Simulation summary

| formula | space group | case | functional | remark | result |
|---|---|---|---|---|---|
| cubic TiC | Fm$\bar{3}$m, cubic | N at an interstitial site (N$_\text{i}$), N at its most stable position, relative to N$_{2}$ gas | RPBE on rescaled r²SCAN geometries | not checked against measurements; the lowest interstitial has a host atom off its site, which may take a high barrier to reach; in the undisturbed crystal it would dissolve less, bind to vacancies much more strongly and perhaps move faster | dissolution energy neglecting zero-point vibrations 1.41 eV; solution energy including r2SCAN zero-point energy 1.44 eV |
| amorphous TaC with one added Si atom | - | initially placed in the largest voids and relaxed, averaged over sites | PBEsol on r²SCAN geometries | not checked against measurements; a learned potential made the glass; the glass settled further at some sites; an estimate, as the glass settled further at some sites | E$_{sol}$ (ref. bulk Si) -0.30 eV |
| W | Pm-3n | P trapped at a vacancy, the lowest of the inequivalent W sites, P next to 10 W, including the vacancy's formation, P taken from P2 gas | r²SCAN+rVV10 on rescaled r²SCAN geometries | not checked against measurements | dissolution energy neglecting zero-point vibrations -0.10 eV; solution energy including r2SCAN zero-point energy -0.08 eV |
| amorphous Ge$_{2}$As$_{3}$Se$_{5}$ with one added Mo atom | - | defect charge +4, E$_{F}$ at mid-gap, mean over cells (lowest-energy site in each) | PBEsol on r²SCAN geometries | not checked against measurements; a learned potential made the glass; charge or spin leaves the guest in some cells; the guest binds to a flaw of the glass in some cells | E$_{sol}$ (ref. bulk Mo) 3.25 eV; solution energy relative to a free Mo atom -3.87 eV |